Computed values

Within r²SCAN with half a core hole, a hydroxyl's O at interstitial H (charge +1) in amorphous 3:1:2 indium-gallium-zinc oxide (remark: such values missed their lab check; a learned potential made the glass; some sites aren't minima in HSE06; some sites include a lasting rearrangement of the glass) is found to have an O K-edge XAS centroid (528–548 eV, 1 eV broadening, calibrated to the measured ZnO peak), averaged over the 9 sites bonded to 2 In and 1 Zn of 539.99 eV, a center of gravity of the O K-edge absorption from 528 to 548 eV (mean of the 6 sites coordinated to 3 In, 1 eV broadening, energy scale calibrated to the measured ZnO peak) of 539.73 eV, an average defect-induced shift in the oxygen K-edge absorption onset over 29 sites, each referenced to the same atom without the defect of 2.14 eV, a defect-induced shift of the O K-edge XAS onset for the same atom (lowest of 29 sites) of 1.00 eV, a change in onset energy of an atom's O K-edge absorption on introducing the defect, highest of 29 sites of 3.40 eV and a site-to-site variation in the shift of the oxygen K-edge onset (1σ, 29 sites) of 0.45 eV.
Within LAK on r²SCAN geometries, an O atom (bonded to 3 Ga and 1 Zn; 3.58 Å from the defect) at interstitial H (charge +1; as a hydroxyl; nearest metals Ga at 2.3 Å, In at 2.6 Å, Ga at 2.8 Å, Ga at 2.8 Å and Ga at 2.9 Å) in amorphous 1:2:1 indium-gallium-zinc oxide (remark: such values missed their lab check; a learned potential made the glass) is found to have a ¹⁷O quadrupole coupling constant (C_Q) of 3.02 MHz.
Within PBEsol on r²SCAN geometries, iron diffusing interstitially in tetragonal Ti₂N in P4₂/mnm (remark: not checked against measurements) is found to have an activation energy for migration in the [001] direction of 0.33 eV, an upper bound on the 3D migration barrier of 2.38 eV and a formation energy of the highest transition state for Fe migration, referenced to bulk Fe of 3.46 eV.
Within HSE06 on r²SCAN geometries, an O atom (bonded to 2 Ga and 1 Zn; 3.12 Å from the defect) at an O vacancy (charge +2; the missing O was bonded to 2 Ga and 2 Zn; nearest metals Ga at 2.2 Å, Zn at 2.4 Å, Zn at 2.5 Å, Ga at 2.6 Å and Ga at 3.2 Å) in amorphous gallium zinc oxide with an atomic Ga:Zn ratio of 1:1 (remark: such values missed their lab check; a learned potential made the glass; the sign means little, as η is near 1) is found to have a ¹⁷O quadrupole coupling constant (C_Q) of 4.33 MHz.